Simulation summary

| Crystal | Space group | System | Theory | Remark | Result |
|---|---|---|---|---|---|
| WNi5PtCu5 | Cm | at 5 GPa | r2SCAN | - | density of states within about 0.4 eV of the Fermi energy 0.563 states/eV per atom |
| Cr2TaMoC4 | No. 25 | Pmm2-ordered, unlike-pair fraction 44% | PBEsol | - | density of states within about 0.4 eV of the Fermi energy 0.481 states/eV per atom |
| Y6AsP4Bi | No. 12 | +1.6% [001] uniaxial strain, lateral dimensions fixed | r2SCAN | - | density of states within about 0.4 eV of the Fermi energy 0.104 states/eV per atom; elastic strain energy 2.836 meV per atom; stress along the uniaxial loading direction (positive for tension) 2.338 GPa |
| HfTiPt3Ni3 | No. 69 | under 3 GPa | PBEsol | - | density of states within about 0.4 eV of the Fermi energy 0.499 states/eV per atom |
| Pd6Au5In | No. 10 | - | TM | doubtful: the average over energy may be far from the value at the Fermi level itself, and can even change the other way | density of states within about 0.4 eV of the Fermi energy 0.499 states/eV per atom |
| Sn4S5Te3 | P3m1 | - | MGGAC | - | density of states within about 0.4 eV of the Fermi energy 0.169 states/eV per atom |
| Mo2C (molybdenum hemicarbide) | No. 60 | - | PBEsol | - | density of states within about 0.4 eV of the Fermi energy 0.561 states/eV per atom |
| TiSn2NbS8 | No. 156 | - | WC | - | density of states within about 0.4 eV of the Fermi energy 0.267 states/eV per atom |
| InAl3As4 | No. 65 | - | HSE06 | - | density of states within about 0.4 eV of the Fermi energy 0.335 states/eV per atom |
| YBa2Ag3O6 | No. 123 | under 12 GPa | r2SCAN | - | density of states within about 0.4 eV of the Fermi energy 0.097 states/eV per atom |
| Mn2CN2O2 | No. 12 | - | rev-vdW-DF2 | - | density of states within about 0.4 eV of the Fermi energy 0.446 states/eV per atom; maximum local spin moment 3.169 Bohr magnetons |
| Nb2WO8 | No. 8 | - | r2SCAN | - | density of states within about 0.4 eV of the Fermi energy 0.052 states/eV per atom |
| Au7Cu2In2 | No. 71 | biaxially strained by +1.5% in the (001) plane | r2SCAN | - | density of states within about 0.4 eV of the Fermi energy 0.303 states/eV per atom; elastic strain energy 3.201 meV per atom; mean in-plane stress σ∥ (positive = tensile) 1.746 GPa |
| Ta16AgAu | No. 12 | - | r2SCAN | - | density of states within about 0.4 eV of the Fermi energy 0.815 states/eV per atom |
| W2Mo2NbCrC6 | No. 8 | (001) plane strained biaxially by -3.6%, remaining dimensions unchanged | LAK | - | density of states within about 0.4 eV of the Fermi energy 0.294 states/eV per atom |
| Ti8CoPd3 | No. 123 | biaxially strained by +1% in the (110) plane | PBEsol | - | density of states within about 0.4 eV of the Fermi energy 0.827 states/eV per atom; spin polarisation near the Fermi level -0.58 %; elastic strain energy 1.385 meV per atom; mean in-plane stress σ∥ (positive = tensile) 2.207 GPa |
| TiCr2NbO8 | No. 21 | at the lattice parameters of TiV2NbO8 | SOGGA | - | density of states within about 0.4 eV of the Fermi energy 0.319 states/eV per atom; spin polarisation near the Fermi level 98.86 %; maximum local spin moment 2.362 Bohr magnetons |
| Ag12AuIn3 | No. 123 | - | PBEsol | - | density of states within about 0.4 eV of the Fermi energy 0.301 states/eV per atom |
| Pt5Ga3 | No. 55 | -1% uniaxial deformation along [001] | r²SCAN+SOC | - | density of states within about 0.4 eV of the Fermi energy 0.282 states/eV per atom |
| Ag9Zn2 | No. 12 | - | HSE06 | - | density of states within about 0.4 eV of the Fermi energy 0.232 states/eV per atom |
| AlPd3 | No. 221 | at the lattice parameters of CrPd3 | r2SCAN | - | density of states within about 0.4 eV of the Fermi energy 0.677 states/eV per atom |
| Nb10Pb7 | P-31m | - | rev-vdW-DF2 | - | density of states within about 0.4 eV of the Fermi energy 0.664 states/eV per atom |
| Ti3TaAl2N2 | No. 164 | - | MS1 | - | density of states within about 0.4 eV of the Fermi energy 0.362 states/eV per atom |
| BaTa3O8 | No. 12 | at the lattice parameters of BaV3O8 | PBEsol | - | density of states within about 0.4 eV of the Fermi energy 0.278 states/eV per atom |